First-principles data

formula  case  theory  angle between the forming bond and the leaving-group bond [degrees]
first transition state in the aqueous cleavage of the In-O bond of In(OH)2(H2O)-OZn(OH)(H2O)2 (a cluster model of an oxide of In, Ga, Zn or Sn, such as IGZO or ITO) by HF  3 further explicit waters, etchant at 1 mol/L, a path on which the metal first binds the new group; at this point: In-F forms  B3LYP-D4/C-PCM  93